We ran GGA-PBE on intermetallic MnCoPtNi (Pmmm, No. 47) (biaxial ε_∥ = +3%, (001) plane) and found that its magnetic moment per atom is 1.34 μB/atom.
When Fe2NbGe2 (Pbcm) is calculated with GGA-PBE, the magnetic moment per atom is 0.58 μB/atom.
We ran RPBE on intermetallic MnCo4Ni3 (P-4m2, No. 115) and found that its magnetic moment per atom is 1.39 μB/atom.
We ran GGA-PBE on Ba3IrMn2O9 (R3m) (-4.5% biaxial strain in the (0001) plane) and found that its magnetic moment per atom is 0.07 μB/atom.
We ran HSE on lanthanum chromium oxide (LaCrO3) (Pnma, No. 62) (FM state) and found that its magnetic moment per atom is 0.60 μB/atom.
We ran DFT-LDA on intermetallic Co2Ag2AlBi (P3m1, No. 156) (remark: doubtful) and found that its magnetic moment per atom is 0.36 μB/atom.
We ran r²SCAN on chromium zinc thallium selenide (CrZn3Tl2Se4) (P-4m2, No. 115) and found that its magnetic moment per atom is 0.44 μB/atom.
We ran GGA-PBEsol on TaRuCoPt (P4mm) (remark: doubtful) and found that its magnetic moment per atom is 0.00 μB/atom.
When hafnium zirconium molybdenum oxide (HfZrMo2O8) (C222, No. 21) is calculated with BLYP, the magnetic moment per atom is 0.29 μB/atom.
When rutile MoO2 is calculated with GGA-PBE, the magnetic moment per atom is 0.67 μB/atom.
When lithium manganese nitride (Li2MnN2) (P-3m1, No. 164) (ε = +1.5% along [1-100], all other strain components zero) is calculated with r²SCAN, the magnetic moment per atom is 0.60 μB/atom.
When intermetallic RuCo5Ni (Cm, No. 8) is calculated with GGA-PBE, the magnetic moment per atom is 1.24 μB/atom.
We ran r²SCAN on cesium copper cobalt fluoride (CsCuCoF6) (Imma, No. 74) and found that its magnetic moment per atom is 0.56 μB/atom.
When intermetallic Pd3Fe (C2/m, No. 12) (in the Ni3Fe lattice) is calculated with GGA-PBE, the magnetic moment per atom is 0.89 μB/atom. As measured, unstrained Pd3Fe (Cu3Au type, Pm-3m) has a saturation moment per atom of 1.06 μB (300 K).
When manganese nickel phosphide (MnNiP2) (P-3m1, No. 164) is calculated with GGA-PBE, the magnetic moment per atom is 0.45 μB/atom.
When sodium silver chromium oxide (NaAgCrO3) (Fddd, No. 70) is calculated with r²SCAN, the magnetic moment per atom is 0.00 μB/atom.
When manganese nickel antimonide (Mn2Ni3Sb) (P-3m1, No. 164) is calculated with GGA-PBE, the magnetic moment per atom is 1.41 μB/atom.
We ran optB88-vdW on manganese cobalt iridium germanide (Mn3Co2IrGe6) (Cmmm, No. 65) and found that its magnetic moment per atom is 0.43 μB/atom.
We ran PBE+D3(BJ) on gallium vanadium telluride (GaVTe4) (P-6m2, No. 187) (in the AlVTe4 lattice) and found that its magnetic moment per atom is 0.14 μB/atom.
We ran GGA-PBE on copper chromium titanium telluride (CuCrTiTe4) (Ima2, No. 46) and found that its magnetic moment per atom is 0.42 μB/atom.
When LiFeAs (P4/nmm) is calculated with GGA-PBEsol, the magnetic moment per atom is 0.00 μB/atom.
When intermetallic FeCo2Pt2 (I4/mmm, No. 139) is calculated with TPSS, the magnetic moment per atom is 1.42 μB/atom.
When intermetallic ErGa2 (P6/mmm, No. 191) (biaxial ε_∥ = +0.5%, (10-10) plane) is calculated with SCAN, the magnetic moment per atom is 0.97 μB/atom.
We ran r²SCAN on a nanosheet of V2Se3Te (+2.4% equibiaxial in-plane strain) and found that its magnetic moment per atom is 0.33 μB/atom.